Within r2SCAN meta-GGA, tetragonal TaO2 (tantalum dioxide) (I4_1/a) is found to have an E_form of -2.8 eV per atom.
orthorhombic LiZnPO4 (lithium zinc phosphate) (Pna2_1) was studied in r2SCAN meta-GGA, where its vibrational Helmholtz energy A_vib at 50 K equals 88 meV per atom, its vibrational Helmholtz energy A_vib at 100 K equals 87 meV per atom, its vibrational Helmholtz energy A_vib at 200 K equals 79 meV per atom, its vibrational Helmholtz energy A_vib at 298 K equals 65 meV per atom, its vibrational Helmholtz energy A_vib at 600 K equals -9 meV per atom and its vibrational Helmholtz energy A_vib at 1000 K equals -160 meV per atom.
Within HSE06+SOC, electrons in Ba3In4O9 (R32) is found to have a thermoelectric power (TEP) at room temperature with doping of 1e+18 per cubic centimetre of -329 uV/K, a thermoelectric power (TEP) at room temperature with doping of 1e+19 per cubic centimetre of -148 uV/K and a thermoelectric power (TEP) at room temperature with doping of 1e+20 per cubic centimetre of -40 uV/K.
orthorhombic CsPd2F5 (cesium palladium fluoride) (Imma) was studied in r2SCAN meta-GGA, where its E_form equals -1.9 eV per atom.
Holes in the valence band of trigonal Sr3Te2S (P-3m1) was studied in HSE06+SOC, where its largest ratio of power factor to scattering time at room temperature equals 2.8 ×10¹⁰ W/(m K² s), its largest ratio of power factor to scattering time at 600 K equals 7.2 ×10¹⁰ W/(m K² s) and its largest ratio of power factor to scattering time at 900 K equals 13 ×10¹⁰ W/(m K² s).
Within r2SCAN meta-GGA, monoclinic BaCaPtO3 (barium calcium platinum oxide) (C2/m) is found to have a hole polaron coupling constant (Froehlich alpha) of 3.43, a hole polaron binding energy of 155 meV and an average energy of the polar longitudinal-optic modes of 42 meV.
Within r2SCAN meta-GGA, rhombohedral Sr3ErRhO6 (strontium erbium rhodium oxide) (R-3c) is found to have an rms displacement of O along c at 298 K of 0.074 angstrom and an O RMS displacement ⊥ c at 298 K of 0.084 angstrom.
Within r2SCAN meta-GGA, tetragonal Li2CdZrF8 (lithium cadmium zirconium fluoride) (I-4) (at 300 K) is found to have a lattice thermal conductivity (k_L) of 3.0 W m⁻¹ K⁻¹, a phonon thermal conductivity of the isotopically pure crystal of 3.1 W m⁻¹ K⁻¹, a κ_ph with boundary scattering for 100 nm grains of 2.4 W m⁻¹ K⁻¹, a lattice thermal diffusivity α_L of 1.0 mm²/s, a constant-volume volumetric heat capacity ρc_v of 3.03 MJ/(m³ K) and a heat-capacity-weighted anharmonic phonon linewidth as a percentage of frequency of 3.5.
Within r2SCAN meta-GGA, NaAs (P21/c) (remark: without LO-TO splitting) is found to have a highest optical phonon frequency at Γ of 231 cm⁻¹.
Holes in Tl2Hg2PdCl8 (C2/m) was studied in HSE06+SOC, where its largest ratio of power factor to scattering time at room temperature equals 12 ×10¹⁰ W/(m K² s), its largest ratio of power factor to scattering time at 600 K equals 18 ×10¹⁰ W/(m K² s) and its largest ratio of power factor to scattering time at 900 K equals 19 ×10¹⁰ W/(m K² s).
Within r²SCAN+rVV10, tetragonal AgMg2AlTe4 (silver magnesium aluminum telluride) (I-42m) (at 300 K) is found to have a cubic-to-harmonic force ratio in percent at classical thermal displacements of 22, a four-phonon scattering as a percentage of all scattering of heat-carrying phonons of 23 and a percentage contribution of tunneling to thermal conductivity of 3.
monoclinic OsSbSe (P2_1/c) was studied in r2SCAN meta-GGA, where its maximum phonon frequency equals 285 cm⁻¹, its highest LO phonon frequency at Γ equals 285 cm⁻¹, its first moment of the normalized phonon density of states equals 178 cm⁻¹, its first-moment Debye temperature equals 341 K, its largest phonon DOS gap equals 8 cm⁻¹ and its zero-point energy equals 33.0 meV per atom.